Computed values

non-crystalline In-Ga oxide of metal composition In:Ga = 1:5, O atom (bonded to 3 Ga at 1.85 to 1.91 Å), sample 4, generated by quenching, no defect introduced; HSE06 on r2SCAN geometries (remark: such values missed their lab check; a learned potential made the glass); ¹⁷O NMR quadrupolar coupling parameter C_Q 5.48 MHz
supported 5-atom Mn cluster on adsorbate-free C54-TiSi<sub>2</sub>(001), most favorable adsorption geometry found, cluster unreacted with the surface; RPBE (remark: the same calculation in r2SCAN+rVV10 missed its lab check; rests on an intact structure that is metastable against reacting with the surface; the thin slab distorts; the surface is metastable, as it has a lower form); energy per atom to break the cluster up completely into isolated adatoms on the surface 0.52 eV; single-atom removal energy, referenced to an isolated adatom on the surface 0.60 eV; average binding energy per atom of the supported cluster, free-atom reference (positive = bound) 2.68 eV; energy to split into supported clusters of 3 and 2 atoms 0.21 eV
wurtzite AlN, B<sub>Al</sub>–O<sub>N</sub> center, charge 0, spin 1/2, about Cs symmetry, nucleus: Al with 4 N at 1.87 to 1.92 Å, 3.09 Å from the atom with the most spin, mean of 2 alike; DD-PBE0 on HSE06 geometries; integrated spin magnetization in the atom's Voronoi volume 0.012 electrons
one argon atom introduced into the amorphous WN structure, over-barrier hopping only, averaged over simulation cells; PBEsol + harmonic transition-state theory on rescaled r2SCAN geometries and vibrations (remark: not checked against measurements; a most stable site has a host atom moved to another place, and a lower one may have been missed; leaves out a cell with no converged saddle; for H in metallic glasses such barriers are mostly above the measured ones; a learned potential made the glass; may be off by several orders of magnitude); diffusion coefficient at 25 °C as log₁₀(D/(m²/s)) -86.0; diffusion coefficient at 100 °C as log₁₀(D/(m²/s)) -70.1; diffusion coefficient at 400 °C as log₁₀(D/(m²/s)) -42.0
Ge-Ge bond oxidation by HO<sub>2</sub>⁻ in water (Ge cluster model GeH<sub>2</sub>(GeH<sub>3</sub>)-GeH<sub>3</sub>), 1 extra explicit H2O, 1 M etchant, one-step oxidation; PBE0-D3(BJ)/SMD//B3LYP-D4 (remark: this method missed its lab check; with so few waters the barrier may be far off; ωB97M-V's barriers for Ge and SiGe are far above those from measured etch rates); overall free-energy barrier ΔG‡ (25 °C, largest climb from the reactants or any earlier minimum) 98.6 kJ mol⁻¹; base-10 logarithm of the per-bond Eyring rate in s⁻¹ at 25 °C and an etchant concentration of 1 mol L⁻¹ -4.5
bare InSb(110), reaction H2O(g) → OH* + H* (dissociative adsorption; OH goes to the In atom and H to the Sb atom) at two bonded surface atoms (bare In and bare Sb), 1.80 nm² simulation cell; transition-state theory on ωB97M-V//r2SCAN+rVV10 (remark: r2SCAN+rVV10 missed its lab check on barriers); log10 of the reaction rate per free site in s⁻¹ from the gas at 1 Torr and 300 °C -5.8; log10 of the reaction rate per free site in s⁻¹ from the gas at 1 Torr and 400 °C -4.5; log10 of the reaction rate per free site in s⁻¹ from the gas at 1 Torr and 500 °C -3.5; log10 k (s⁻¹) for barrier crossing from the adsorbed state, 300 °C -1.8; log10 k (s⁻¹) for barrier crossing from the adsorbed state, 400 °C 0.4; log10 k (s⁻¹) for barrier crossing from the adsorbed state, 500 °C 2.0
clean bixbyite In<sub>2</sub>O<sub>3</sub>(111) surface, N atom (bonded to 2 H and C, and to In of the surface; donating an H bond to O) of intact adsorbed aniline, 0.56 nm⁻² coverage; r2SCAN ΔSCF on r2SCAN+rVV10 geometries; binding energy E<sub>b</sub> of the nitrogen 1s level with respect to the vacuum level of the surface without adsorbates (calibrated to one measured line) 405.43 eV
Zr(NMe2)4 adsorbed on bare TiN(111), ending in Ti, coverage 0.68 per nm², intact; r2SCAN+rVV10 (remark: the slab's magnetism is unchecked; the slab's magnetism is probably much exaggerated; at best metastable, as a reacted form is lower in r2SCAN+rVV10); shortest bond from adsorbate N to surface Ti 2.22 Å; maximum adsorption-induced Zr–N bond length change 0.191 Å; maximum adsorption-induced C–H bond length change 0.021 Å; maximum adsorption-induced C–N bond length change 0.019 Å
non-crystalline Ga-Zn oxide of metal composition Ga:Zn = 1:1, O atom (neighbours Ga at 1.87 Å (which has 5 O), Zn at 1.93 Å (4 O), Zn at 2.00 Å (3 O); 3.2 Å from the defect) at an O vacancy (charge 0; the missing O was bonded to 1 Ga and 3 Zn; nearest metals Zn at 1.6 Å, Zn at 1.6 Å, Zn at 1.9 Å, Ga at 2.2 Å and Ga at 3.2 Å); r2SCAN with half a core hole (remark: such values missed their lab check; a learned potential made the glass); O K-edge onset energy relative to that of the same atom in the defect-free cell -0.53 eV; O K-edge XANES centroid shift (same atom, with defect minus without) 0.08 eV
Ti impurity at the Σ9 (114)[1-10] symmetric tilt grain boundary in face-centered cubic Ir, 1.25 nm² per solute atom; r²SCAN (remark: only its sign was checked against measurements; the parted cell's thin grains changed as it relaxed); solute-induced change in the work of separation per solute atom in the Rice-Wang model, lowest-energy site on either fracture surface (negative = embrittling) -0.21 eV; change in work of separation per unit area (solute at its most stable site on either fracture surface) -0.03 J m⁻²
HfN [Fm-3m], self-supporting film (orientation (100), thickness 2.93 nm), 13-layer slab at 300 K, current in the [011] direction; RPBE on rescaled r2SCAN geometries (remark: not checked against measurements); ballistic conductance per unit width for a Fermi level shift of -0.2 eV 35.6 G₀/nm; ballistic conductance per unit width for a Fermi level shift of -0.1 eV 36.8 G₀/nm; ballistic conductance per unit width for a Fermi level shift of +0.1 eV 38.4 G₀/nm; ballistic conductance per unit width for a Fermi level shift of +0.2 eV 39.9 G₀/nm
OH/H-terminated Ge(100)-(2×1) (one of each per dimer, all OH on the same side of the dimer row), N atom (in C11H24HfN3; bonded to 2 C and Hf; accepting an H bond from O; one of 2 alike) of reacted HfCp(NMe2)3 (turned into C11H24HfN3 (with H from the slab, on O)), 0.78 nm⁻² coverage; r2SCAN on r2SCAN+rVV10 geometries (remark: other products may be lower); Q<sub>Bader</sub> of N (ground state) -1.26 e; Q<sub>Bader</sub> of N (final state, incl. core-hole charge) -1.20 e; number of electrons gained by the adsorbate on core-hole formation from Bader analysis, which overestimates the charge transfer 0.16; spread of initial-state N 1s binding-energy shifts over like sites (maximum minus minimum) 0.27 eV